K2PtC2 [P-3m1], +1% biaxial strain in the (0001) plane
functional: DFT-PBE
remark: doubtful
reciprocal of the direction-averaged inverse hole effective mass: 0.500 m0